1. K2 Np1 O6 Tl1 [Fm-3m, #225]: r²SCAN + spin-orbit coupling valence-band spin splitting 0.00 meV, valence-band spin-splitting constant 0.00 eV Å, SOC-induced conduction-band spin splitting 0.00 meV, conduction-band spin-splitting coefficient α 0.00 eV Å
2. Ga1 Li3 O4 Rb2 [Ibam, #72]: r²SCAN + spin-orbit coupling valence-band spin splitting 0.00 meV, valence-band spin-splitting constant 0.00 eV Å, SOC-induced conduction-band spin splitting 0.00 meV, conduction-band spin-splitting coefficient α 0.00 eV Å
3. CaSbF5 [C2/c]: r²SCAN + spin-orbit coupling valence-band spin splitting 0.00 meV, valence-band spin-splitting constant 0.00 eV Å, SOC-induced conduction-band spin splitting 0.00 meV, conduction-band spin-splitting coefficient α 0.00 eV Å
4. orthorhombic perovskite barium hafnium sulfide: r²SCAN + spin-orbit coupling valence-band spin splitting 0.00 meV, valence-band spin-splitting constant 0.00 eV Å, SOC-induced conduction-band spin splitting 0.00 meV, conduction-band spin-splitting coefficient α 0.00 eV Å
5. Li2IrAgH6 [P-3m1]: r²SCAN + spin-orbit coupling valence-band spin splitting 0.00 meV, valence-band spin-splitting constant 0.00 eV Å, SOC-induced conduction-band spin splitting 0.00 meV, conduction-band spin-splitting coefficient α 0.00 eV Å
6. S2 Se1 Zr1 [P21/m, #11]: r²SCAN + spin-orbit coupling valence-band spin splitting 0.00 meV, valence-band spin-splitting constant 0.00 eV Å, SOC-induced conduction-band spin splitting 0.00 meV, conduction-band spin-splitting coefficient α 0.00 eV Å
7. F7 Hg3 Rb1 [C2/m, #12]: r²SCAN + spin-orbit coupling valence-band spin splitting 0.00 meV, valence-band spin-splitting constant 0.00 eV Å, SOC-induced conduction-band spin splitting 0.00 meV, conduction-band spin-splitting coefficient α 0.00 eV Å
8. arsenic pentasulfide [C2/c, #15]: r²SCAN + spin-orbit coupling valence-band spin splitting 0.00 meV, valence-band spin-splitting constant 0.00 eV Å, SOC-induced conduction-band spin splitting 0.00 meV, conduction-band spin-splitting coefficient α 0.00 eV Å
9. Ba1 Br8 K6 [Fm-3m, #225]: r²SCAN + spin-orbit coupling valence-band spin splitting 0.00 meV, valence-band spin-splitting constant 0.00 eV Å, SOC-induced conduction-band spin splitting 0.00 meV, conduction-band spin-splitting coefficient α 0.00 eV Å
10. Ag1 Br4 Na2 Rb1 [Cmcm, #63]: r²SCAN + spin-orbit coupling valence-band spin splitting 0.00 meV, valence-band spin-splitting constant 0.00 eV Å, SOC-induced conduction-band spin splitting 0.00 meV, conduction-band spin-splitting coefficient α 0.00 eV Å
11. ReSbO6 [P21/m]: r²SCAN + spin-orbit coupling valence-band spin splitting 0.00 meV, valence-band spin-splitting constant 0.00 eV Å, SOC-induced conduction-band spin splitting 0.00 meV, conduction-band spin-splitting coefficient α 0.00 eV Å
12. Cl3 P1 Zn3 [Pm, #6]: r²SCAN + spin-orbit coupling valence-band spin splitting 0.00 meV, SOC-induced conduction-band spin splitting 0.00 meV
13. C19H24N4O3 [P1, #1]: r²SCAN + spin-orbit coupling valence-band spin splitting 1 meV, SOC-induced conduction-band spin splitting 0.00 meV
14. B2 Ga1 O6 Sc1 [R-3, #148]: r²SCAN + spin-orbit coupling valence-band spin splitting 0.00 meV, valence-band spin-splitting constant 0.00 eV Å, SOC-induced conduction-band spin splitting 0.00 meV, conduction-band spin-splitting coefficient α 0.00 eV Å
15. Mo1 O6 Y2 [P42/mnm, #136]: r²SCAN + spin-orbit coupling valence-band spin splitting 0.00 meV, valence-band spin-splitting constant 0.00 eV Å, SOC-induced conduction-band spin splitting 0.00 meV, conduction-band spin-splitting coefficient α 0.00 eV Å
16. FrRh5S8 [C2/m]: r²SCAN + spin-orbit coupling valence-band spin splitting 0.00 meV, valence-band spin-splitting constant 0.00 eV Å, SOC-induced conduction-band spin splitting 0.00 meV, conduction-band spin-splitting coefficient α 0.00 eV Å
17. C14H20O3S [C2, #5]: r²SCAN + spin-orbit coupling valence-band spin splitting 0.00 meV, SOC-induced conduction-band spin splitting 0.00 meV
18. Cl3 I3 K1 Nb1 [R3m, #160]: r²SCAN + spin-orbit coupling valence-band spin splitting 0.00 meV, valence-band spin-splitting constant 0.07 eV Å, SOC-induced conduction-band spin splitting 0.00 meV, conduction-band spin-splitting coefficient α 0.06 eV Å
19. Mg1 O16 P4 Sn2 Sr2 Zn2 [P1, #1]: r²SCAN + spin-orbit coupling valence-band spin splitting 2 meV, SOC-induced conduction-band spin splitting 0.00 meV, conduction-band spin-splitting coefficient α 0.06 eV Å
20. Ga2 S2 Se1 [Cc, #9]: r²SCAN + spin-orbit coupling valence-band spin splitting 12 meV, SOC-induced conduction-band spin splitting 0.00 meV, conduction-band spin-splitting coefficient α 0.18 eV Å
21. SrH2Br4 [I-42d]: r²SCAN + spin-orbit coupling valence-band spin splitting 0.00 meV, SOC-induced conduction-band spin splitting 0.00 meV
22. Cu2 Se1 Si1 Te2 [Cmc21, #36]: r²SCAN + spin-orbit coupling valence-band spin splitting 8 meV, SOC-induced conduction-band spin splitting 22 meV
23. BaCaGa4O8 [Imm2]: r²SCAN + spin-orbit coupling valence-band spin splitting 2 meV, SOC-induced conduction-band spin splitting 0.00 meV
24. Zn4AsNBr2 [I-4]: r²SCAN + spin-orbit coupling valence-band spin splitting 0.00 meV, SOC-induced conduction-band spin splitting 0.00 meV
25. aluminum oxyfluoride [P41212, #92]: r²SCAN + spin-orbit coupling valence-band spin splitting 0.00 meV, SOC-induced conduction-band spin splitting 0.00 meV
26. C2H8N5O3P [P21/c, #14]: r²SCAN + spin-orbit coupling valence-band spin splitting 0.00 meV, valence-band spin-splitting constant 0.00 eV Å, SOC-induced conduction-band spin splitting 0.00 meV, conduction-band spin-splitting coefficient α 0.00 eV Å
27. Pb1 S4 Sn3 [Pm, #6]: r²SCAN + spin-orbit coupling valence-band spin splitting 6 meV, SOC-induced conduction-band spin splitting 14 meV, conduction-band spin-splitting coefficient α 0.29 eV Å
28. strontium nitride bromide [R-3m, #166]: r²SCAN + spin-orbit coupling valence-band spin splitting 0.00 meV, valence-band spin-splitting constant 0.00 eV Å, SOC-induced conduction-band spin splitting 0.00 meV, conduction-band spin-splitting coefficient α 0.00 eV Å
29. C20H12Cl2HgN2 [P2/c, #13]: r²SCAN + spin-orbit coupling valence-band spin splitting 0.00 meV, valence-band spin-splitting constant 0.00 eV Å, SOC-induced conduction-band spin splitting 0.00 meV, conduction-band spin-splitting coefficient α 0.00 eV Å
30. Bi1 Nb1 O6 Ti1 [P-31c, #163]: r²SCAN + spin-orbit coupling valence-band spin splitting 0.00 meV, valence-band spin-splitting constant 0.00 eV Å, SOC-induced conduction-band spin splitting 0.00 meV, conduction-band spin-splitting coefficient α 0.00 eV Å
31. C2 F1 K1 O4 Sn1 [P21/c, #14]: r²SCAN + spin-orbit coupling valence-band spin splitting 0.00 meV, valence-band spin-splitting constant 0.00 eV Å, SOC-induced conduction-band spin splitting 0.00 meV, conduction-band spin-splitting coefficient α 0.00 eV Å
32. K2TiPoS2 [Cmcm]: r²SCAN + spin-orbit coupling valence-band spin splitting 0.00 meV, valence-band spin-splitting constant 0.00 eV Å, SOC-induced conduction-band spin splitting 0.00 meV, conduction-band spin-splitting coefficient α 0.00 eV Å